First-principles data

otherwise Cl-covered Si(001)-2×1, reaction Ga(C2H5)3(g) → Ga(C2H5)2* + C2H5* (dissociative adsorption) at the two atoms of one dimer (bare Si and bare Si), 2.36 nm² cell
functional: r2SCAN+rVV10
d_Ga-Si (new bond, final state): 2.47 angstrom
d_C-Si (new bond, final state): 1.89 angstrom